Calculated properties

r2SCAN with HSE06 band edges run on Gd3Si5 on Si(110) (remark: this method failed a lab check: a barrier's change on adding atoms; 4f levels left out) finished: electron Schottky barrier = 0.416 eV, hole Schottky barrier = 0.703 eV
r2SCAN+rVV10 with HSE06 band edges run on Pb(110) (Fm-3m) deposited on Sr2GeSe4(010) (Ama2), fit 3 (remark: this method failed a lab check: a barrier's change between two metals on one substrate) finished: electron Schottky barrier = 0.898 eV, hole Schottky barrier = 1.73 eV
r2SCAN+rVV10 with HSE06 band edges run on PrHg(110) (Pm-3m) deposited on SrTiO3(110) (Pm-3m) (remark: this method failed a lab check: a barrier's change between two metals on one substrate; 4f levels left out) finished: electron Schottky barrier = 0.0597 eV, hole Schottky barrier = 3.28 eV
r2SCAN+rVV10 with HSE06 band edges run on Cu(111) on ZrO2(101) (tetragonal zirconia structure) finished: electron Schottky barrier = 1.75 eV; vs measured: Cu on ZrO2: Schottky barrier for electrons 3.25 eV (ALD film on (100) Si, internal photoemission)
r2SCAN+rVV10 with HSE06 band edges run on NbIr3(110) (Pm-3m) deposited on Ca3GeO(121) (Imma) (remark: this method failed a lab check: a barrier's change between two metals on one substrate) finished: electron Schottky barrier = 0.750 eV, hole Schottky barrier = -0.141 eV
r2SCAN+rVV10 with HSE06 band edges run on Ti2InN(0001) (P6_3/mmc) deposited on SrP(10-10) (P-62m) (remark: this method failed a lab check: a barrier's change between two metals on one substrate) finished: electron Schottky barrier = 0.240 eV, hole Schottky barrier = 0.896 eV
r2SCAN+rVV10 with HSE06 band edges run on RhTe(10-11) (P6_3/mmc) deposited on CaF2(111) (Fm-3m) (remark: this method failed a lab check: a barrier's change between two metals on one substrate) finished: electron Schottky barrier = 3.80 eV, hole Schottky barrier = 5.69 eV
r2SCAN+rVV10 with HSE06 band edges run on C(0001) (P6_3/mmc) deposited on MgCN2(01-12) (R-3m) (remark: this method failed a lab check: a barrier's change between two metals on one substrate) finished: electron Schottky barrier = 3.52 eV, hole Schottky barrier = 1.50 eV
r2SCAN+rVV10 with HSE06 band edges run on Pm-3m HfIr3(110) on P21/c Ca3WO6(010) (remark: this method failed a lab check: a barrier's change between two metals on one substrate) finished: electron Schottky barrier = 1.01 eV, hole Schottky barrier = 3.61 eV
r2SCAN+rVV10 with HSE06 band edges run on Ba3SnO(111) (Pm-3m) deposited on BaF2(111) (Fm-3m) (remark: this method failed a lab check: a barrier's change between two metals on one substrate) finished: electron Schottky barrier = 1.69 eV, hole Schottky barrier = 7.14 eV
r2SCAN+rVV10 with HSE06 band edges run on P63/mmc PtSn(10-11) on P4mm PbTiO3(100) (remark: this method failed a lab check: a barrier's change between two metals on one substrate) finished: electron Schottky barrier = 0.729 eV, hole Schottky barrier = 2.13 eV
r2SCAN+rVV10 with HSE06 band edges run on Ni(001) on WO3(−101) (monoclinic tungsten trioxide structure) finished: electron Schottky barrier = 0.0564 eV
r2SCAN+rVV10 with HSE06 band edges run on AuSn(10-11) (P6_3/mmc) deposited on CaO2(001) (I4/mmm) (remark: this method failed a lab check: a barrier's change between two metals on one substrate) finished: electron Schottky barrier = 2.57 eV, hole Schottky barrier = 2.54 eV
r2SCAN+rVV10 with HSE06 band edges run on Al(111) (Fm-3m) deposited on Lu2O3(110) (Ia-3), fit 4 (remark: this method failed a lab check: a barrier's change between two metals on one substrate) finished: electron Schottky barrier = 1.41 eV, hole Schottky barrier = 4.30 eV
r2SCAN+rVV10 with HSE06 band edges run on TiAlN2(001) (P4/mmm) [rock salt (100)] deposited on ScNbO4(110) (P2/c) (remark: this method failed a lab check: a barrier's change between two metals on one substrate) finished: electron Schottky barrier = 1.08 eV, hole Schottky barrier = 4.05 eV
r2SCAN+rVV10 with HSE06 band edges run on Ni3P(110) (I-4) deposited on BaF2(111) (Fm-3m), fit 2 (remark: this method failed a lab check: a barrier's change between two metals on one substrate) finished: electron Schottky barrier = 3.55 eV, hole Schottky barrier = 5.29 eV
r2SCAN+rVV10 with HSE06 band edges run on NiSi2(111) (Fm-3m) deposited on NdNbO4(22-1) (C2/c) (remark: this method failed a lab check: a barrier's change between two metals on one substrate; 4f levels left out) finished: electron Schottky barrier = 0.951 eV, hole Schottky barrier = 4.23 eV
r2SCAN+rVV10 with HSE06 band edges run on Fe3Si(110) (Fm-3m) deposited on InGaAs2(112) (P-4m2) [zincblende (110)] (remark: this method failed a lab check: a barrier's change between two metals on one substrate) finished: electron Schottky barrier = -0.385 eV, hole Schottky barrier = 0.944 eV
r2SCAN with HSE06 band edges run on Ag/ZnSe(110) metal-semiconductor junction (remark: this method failed a lab check: a barrier's change between two contacts on one III–V crystal; this method failed a lab check: a barrier's change between two nitrides or other such compounds on Si or Ge) finished: electron Schottky barrier = 1.09 eV, hole Schottky barrier = 1.20 eV; vs measured: Ag on ZnSe: Schottky barrier for electrons 1.21 eV (300 K)
r2SCAN+rVV10 with HSE06 band edges run on Zn(0001) (P6_3/mmc) deposited on KLaTe2(10-14) (R-3m), fit 2 (remark: this method failed a lab check: a barrier's change between two metals on one substrate) finished: electron Schottky barrier = 0.845 eV, hole Schottky barrier = 1.11 eV
r2SCAN+rVV10 with HSE06 band edges run on CuAl(001) (C2/m) deposited on Si(100) (Fd-3m) (remark: this method failed a lab check: a barrier's change between two metals on one substrate) finished: electron Schottky barrier = 0.437 eV, hole Schottky barrier = 0.679 eV
r2SCAN with HSE06 band edges run on ZrSi2 on InAlP2(110) (remark: this method failed a lab check: a barrier's change between two contacts on one III–V crystal; this method failed a lab check: a barrier's change between two nitrides or other such compounds on Si or Ge) finished: electron Schottky barrier = 0.923 eV, hole Schottky barrier = 1.31 eV
r2SCAN+rVV10 with HSE06 band edges run on Ni(111)/ML Sb2Te3 (remark: this method failed a lab check: a barrier's change between two contacts, against spectra) finished: electron Schottky barrier = -0.232 eV, hole Schottky barrier = 0.966 eV
r2SCAN+rVV10 with HSE06 band edges run on NbN(100)/ML MoS2 (remark: this method failed a lab check: a barrier's change between two contacts, against spectra) finished: electron Schottky barrier = 0.268 eV, hole Schottky barrier = 1.81 eV